Computed values

hybrid DFT (HSE06) run on MgZr3N (Pmmm) finished: mean density of states in a window of roughly ±0.2 eV centred on E_F = 0.347 states/eV per atom
DFT (r2SCAN) run on tetragonal ScAu2NiB (#123) finished: mean density of states in a window of roughly ±0.2 eV centred on E_F = 0.548 states/eV per atom
TM run on tetragonal SrZn2GaSi (#107) finished: mean density of states in a window of roughly ±0.2 eV centred on E_F = 0.234 states/eV per atom
DFT (PBEsol) run on monoclinic Zr3Nb3C4 (#5) finished: mean density of states in a window of roughly ±0.2 eV centred on E_F = 0.614 states/eV per atom, Hill-averaged shear modulus G_H = 123.3 GPa, Hill Young's modulus E_H = 312.5 GPa, ν_H = 0.267, v_L (polycrystal) = 7.334 km/s, v_t (polycrystal) = 4.133 km/s
LAK run on orthorhombic HfGe2 (#70), same cell size and shape as TiGe2 finished: mean density of states in a window of roughly ±0.2 eV centred on E_F = 0.251 states/eV per atom
rVV10 run on trigonal ZrPt2SSe5 (#156), +2.25% [0001] uniaxial strain, lateral dimensions fixed finished: mean density of states in a window of roughly ±0.2 eV centred on E_F = 0.127 states/eV per atom, E(ε) − E(0) = 1.330 meV per atom, applied uniaxial stress (σ > 0 for tension) = 0.803 GPa
hybrid DFT (HSE06) run on Zr2V2CN (P2/m) finished: mean density of states in a window of roughly ±0.2 eV centred on E_F = 0.434 states/eV per atom
DFT (r2SCAN) run on tetragonal NiCo2GeSi2 (#99) finished: mean density of states in a window of roughly ±0.2 eV centred on E_F = 0.398 states/eV per atom, spin polarization near the Fermi level = -5.40 %, maximum site-projected spin moment = 0.929 μB
r2SCAN+rVV10 run on hexagonal MoVS4 (#187) finished: mean density of states in a window of roughly ±0.2 eV centred on E_F = 0.155 states/eV per atom, spin polarization near the Fermi level = -70.09 %, maximum site-projected spin moment = 0.953 μB
MS-PBEl run on rhombohedral Cu3Si2 (#166) finished: mean density of states in a window of roughly ±0.2 eV centred on E_F = 0.258 states/eV per atom
v2-sregTM run on cubic Rb2TaCl6 (#225) finished: mean density of states in a window of roughly ±0.2 eV centred on E_F = 1.091 states/eV per atom
DFT (PBEsol) run on orthorhombic Mo2TiSi3 (#38) finished: mean density of states in a window of roughly ±0.2 eV centred on E_F = 0.162 states/eV per atom
DFT (PBEsol) run on Pt2CuZn (Cmmm) finished: mean density of states in a window of roughly ±0.2 eV centred on E_F = 0.407 states/eV per atom, average v_F = 6.410 10⁵ m/s, Hill-averaged shear modulus G_H = 69.76 GPa, Hill Young's modulus E_H = 188.9 GPa, free-carrier plasma energy averaged over all directions = 6.420 eV, orientation-averaged ρλ product = 9.373 10⁻¹⁶ Ω m²
MS1 run on Sc2ZrSe4 (Cmmm) finished: mean density of states in a window of roughly ±0.2 eV centred on E_F = 0.508 states/eV per atom
r2SCAN+D3(BJ) run on 2H-NbSe2, strained +3% in shear between [1-100] and [0001] finished: mean density of states in a window of roughly ±0.2 eV centred on E_F = 0.926 states/eV per atom, E(ε) − E(0) = 0.454 meV per atom, τ = 0.207 GPa
DFT (LDA) run on trigonal CaScCu2Ga2 (#164) finished: mean density of states in a window of roughly ±0.2 eV centred on E_F = 0.453 states/eV per atom
hybrid DFT (HSE06) run on LuCoPO (P4/nmm), +1.5% biaxial strain in the (001) plane, other dimensions held finished: mean density of states in a window of roughly ±0.2 eV centred on E_F = 0.139 states/eV per atom, spin polarization near the Fermi level = 32.23 %, maximum site-projected spin moment = 0.764 μB, E(ε) − E(0) = 6.314 meV per atom, average of the two in-plane principal stresses (tension taken as positive) = 4.752 GPa
DFT (r2SCAN) run on tetragonal ZrMoN (#129), external pressure of 16 GPa finished: mean density of states in a window of roughly ±0.2 eV centred on E_F = 0.383 states/eV per atom
rVV10 run on monoclinic Nb2ZnCl6 (#12) finished: mean density of states in a window of roughly ±0.2 eV centred on E_F = 0.294 states/eV per atom, Hill-averaged shear modulus G_H = 18.39 GPa, Hill Young's modulus E_H = 47.12 GPa, ν_H = 0.281
hybrid DFT (HSE06) run on orthorhombic CaCu (#63), same cell size and shape as CaAu finished: mean density of states in a window of roughly ±0.2 eV centred on E_F = 0.419 states/eV per atom, average v_F = 6.875 10⁵ m/s
DFT (r2SCAN) run on monoclinic ZrWS4 (#10) finished: mean density of states in a window of roughly ±0.2 eV centred on E_F = 0.526 states/eV per atom
optB88-vdW run on hcp Zn, initially HCP finished: mean density of states in a window of roughly ±0.2 eV centred on E_F = 0.188 states/eV per atom, average v_F = 14.32 10⁵ m/s, free-carrier plasma energy averaged over all directions = 9.226 eV, Drude plasma frequency for light polarized in the basal plane = 8.649 eV, c-axis Drude plasma frequency = 10.28 eV, orientation-averaged ρλ product = 9.129 10⁻¹⁶ Ω m²; vs measured: plasma energy = 10 eV, plasma energy = 10.01 eV
DFT (r2SCAN) run on tetragonal Hf2TaMo3 (#99) finished: mean density of states in a window of roughly ±0.2 eV centred on E_F = 0.965 states/eV per atom, free-carrier plasma energy averaged over all directions = 5.341 eV, Drude plasma frequency for light polarized in the basal plane = 6.077 eV, c-axis Drude plasma frequency = 3.426 eV, orientation-averaged ρλ product = 8.191 10⁻¹⁶ Ω m², in-plane ρλ product = 6.309 10⁻¹⁶ Ω m²
hybrid DFT (HSE06) run on cubic InTe (#225), strained +4.5% in shear between [001] and [110] finished: mean density of states in a window of roughly ±0.2 eV centred on E_F = 0.451 states/eV per atom, average v_F = 9.893 10⁵ m/s, E(ε) − E(0) = 2.453 meV per atom, τ = 0.459 GPa
r2SCAN+SOC run on Ca3Mg (Pm-3m) finished: mean density of states in a window of roughly ±0.2 eV centred on E_F = 1.056 states/eV per atom
DFT (LDA) run on trigonal Cr2MoVN4 (#156), under biaxial strain of +2.4% in the (0001) plane finished: mean density of states in a window of roughly ±0.2 eV centred on E_F = 0.559 states/eV per atom, E(ε) − E(0) = 21.59 meV per atom, average of the two in-plane principal stresses (tension taken as positive) = 16.93 GPa
PBEsol+SOC run on tetragonal Ba2TiCuN (#123) finished: mean density of states in a window of roughly ±0.2 eV centred on E_F = 0.872 states/eV per atom
DFT (r2SCAN) run on hexagonal TiS (#194) (remark: doubtful: the average over energy may be far from the value at the Fermi level itself, and can even change the other way) finished: mean density of states in a window of roughly ±0.2 eV centred on E_F = 0.618 states/eV per atom
r2SCAN+SOC run on cubic TiPdZnAl (#216) finished: mean density of states in a window of roughly ±0.2 eV centred on E_F = 0.461 states/eV per atom, average v_F = 4.325 10⁵ m/s
DFT (PBEsol) run on monoclinic TaAu5 (#12), external pressure of 3 GPa finished: mean density of states in a window of roughly ±0.2 eV centred on E_F = 0.445 states/eV per atom
DFT (PBEsol) run on trigonal GaAlNAs (#156) finished: mean density of states in a window of roughly ±0.2 eV centred on E_F = 0.150 states/eV per atom, free-carrier plasma energy averaged over all directions = 2.627 eV, Drude plasma frequency for light polarized in the basal plane = 2.871 eV, c-axis Drude plasma frequency = 2.053 eV, orientation-averaged ρλ product = 40.51 10⁻¹⁶ Ω m², in-plane ρλ product = 32.62 10⁻¹⁶ Ω m²
hybrid DFT (HSE06) run on rhombohedral Sb (#166), under biaxial strain of -1% in the (11-20) plane (remark: doubtful: the k-mesh, or the interpolation on it, may be too coarse) finished: mean density of states in a window of roughly ±0.2 eV centred on E_F = 0.051 states/eV per atom